gas-phase dissociative electron attachment e⁻ + Sn(vinyl)3 → Sn(vinyl)2 + C2H3⁻ | r2SCAN-D4//ωB97X-D3(BJ) (remark: not checked against measurements) | thermodynamic energy threshold E_thr at 0 K: 1.33 eV